formula & space group & case & method & remark & change in relaxed work of separation per Cr atom (bulk-to-surface segregation energy, negative if embrittling) [eV] & relative change in relaxed work of separation with respect to the pure crystal [%] \\
\hline
Co & P63/mmc, No. 194 & decohesion at a (0001) layer of chromium atoms substituting for cobalt, Γ_Cr = 4.78 nm⁻² (1 per 4 primitive 2D cells), cell charge q = 0, cleaved between atomic planes spaced by 1.98 Å & GGA-PBEsol & this method missed its lab check & 0.24 & 3.6 \\